rev-vdW-DF2 predicts that an ordered monolayer of the phosphonic acid C10H6F17O3P (R-PO(OH)2 → RPO3* + H2, R = 1H,1H,2H,2H-perfluorodecyl) on clean Cu(100) (3.16 molecules per square nanometre, with 1 in the computational cell) (remark: this kind of calculation missed its lab check; such changes were mostly too negative) has a change in work function on coating of 1.64 eV.
HISS predicts that Cl_O in amorphous In-Ga-Zn-O (In:Ga:Zn = 2:1:2) (4-fold O site, pre-defect distances 2.03/2.08 Å to Zn and 2.11/2.25 Å to In) (remark: a learned potential made the glass; not checked against measurements; one site in one model; includes a lasting rearrangement of the glass) has a reaction energy of filling the O vacancy (negative if favourable) (from ½Cl2, charge 0 when empty and +1 when filled, Fermi level at the conduction band minimum) of -2.91 eV and a reaction energy of filling the O vacancy (negative if favourable) (from ½Cl2, charge +2 when empty and +1 when filled, Fermi level at the conduction band minimum) of -2.54 eV.
RPBE//rev-vdW-DF2 predicts that Al(C2H5)3 adsorbed on the Al-terminated (001) face of θ-CuAl2 after chlorine preadsorption to 8.2 atoms per nm² (supercell area of 1.46 nm²) (remark: the same calculation in rev-vdW-DF2 missed its lab check on clean surfaces; the surface itself rearranges) has an adsorption energy (negative if bound) of 0.33 eV.
DFT (r2SCAN) predicts that the recoil ejection of SiF3 from the surface of Si0.5Ge0.5(100)-(2×1), with one H on each dimer atom, then modified (H replaced by F: 4.9 per nm²) (center-of-mass impulse on SiF3 along the outward normal, with its Si atom 0.89 Å below the highest atom and 1 Si-Ge bond to the substrate, cell area 1.22 nm², T = 0 K) has a length of its Si-Ge bond to the surface (before the kick) of 2.35 Å, a mean Si-F bond length within the group (before the kick) of 1.58 Å and a total Bader charge of the group (before the kick) of -0.02 e.